DFT results

In2Cr2Ti4N5 (space group P-3m1) / r2SCAN / shear modulus: 101 GPa / Young's modulus: 249 GPa
AgTaF8 (space group P-1) / r²SCAN+rVV10 / shear modulus: 7 GPa / Young's modulus: 17 GPa
Zn2Mn2GaRhO8 (space group P43212), (100) surface / r2SCAN (remark: on (100), next to O and Rh) / barrier to splitting adsorbed H2 in r2SCAN: 0.53 eV
AgZn2GaO4 (space group I-42m), (102) surface / r2SCAN / surface energy: 1.1 J/m2
Ta7Sb2O (space group I4/mmm) / r2SCAN / bulk modulus: 76 GPa
W3MoZn4Al8 (space group P21/m), (001) surface, slab: large / RPBE / adsorption energy of H by RPBE: -0.38 eV
L21 Co2HfSi / r2SCAN / largest atomic moment: 1.18 μB / magnetisation: 0.45 T / size of the spin polarisation at Fermi level: 100 % / lead of parallel spins over the best other order: 146 meV per magnetic atom
Ni3In2S2 shandite, (0001) surface / learned potential, on a structure that it relaxed and DFT didn't / adsorption energy of CO by a learned potential, on a structure that it relaxed and DFT didn't: -0.55 eV
Mg2Cu3Ga (space group R-3m), (10-11) surface / r2SCAN / surface energy: 1.4 J/m2
Mn5Si (space group C2/m), (11-1) surface / r2SCAN / surface energy: 1.9 J/m2
Cu2FeS3 (space group Imm2), (100) surface, slab: large / r2SCAN / adsorption energy of H by r2SCAN: -0.09 eV / adsorption energy of OH by r2SCAN: 0.84 eV / adsorption energy of H less that of OH by r2SCAN: -0.94 eV
KIrO2 (space group P63/mmc) / r2SCAN / bulk modulus: 134 GPa
TlLa8Ga3N12 (space group P-1) / r²SCAN+rVV10 / bulk modulus: 126 GPa
Cu2In2TeS3 (space group C2), (110) surface / r2SCAN / surface energy: 0.4 J/m2
NaLa2Sb3O11 (space group Pn-3) / r2SCAN / shear modulus: 59 GPa / Young's modulus: 152 GPa
ScRu3Al2 (space group P-3m1), (0001) surface / RPBE / adsorption energy of N by RPBE: -0.84 eV